{"compound": "3C-silicon carbide", "space_group": "F-43m", "system": "Au_Si, overall spin moment 2 μB when the defect charge is +1, 3 μB when it is 0", "method": "hybrid DFT (HSE06)", "mass-weighted displacement ΔQ between the charge states (+1/0) [amu^½ Å]": 0.58, "largest displacement of an atom between the charge states (+1/0) [Å]": 0.05}